With DFT (r2SCAN), we obtain for O-vacancy defect near the interface of an amorphous HfO2 film on amorphous InGaZn4O7 (1.8 Å into the amorphous HfO2 from interface 2, at a site bonded to 3 Hf) (remark: one site in one model; shallow levels aren't counted; the defect moves or rebonds away from this site; a lower structure may be missing) a lowest-formation-energy charge state across the whole amorphous InGaZn4O7 band gap of 2 e. Calculations on O-vacancy defect near the interface of an amorphous Al2O3 film on amorphous InGaZn4O7 (5.2 Å into the amorphous Al2O3 from interface 1) with HISS (remark: one site in one model; shallow levels aren't counted; a nearby site is lower; a lower state of another sort isn't counted; includes a wider rearrangement of the stack; a lower structure may be missing) yield a lowest-formation-energy charge state across the whole amorphous InGaZn4O7 band gap of 2 e.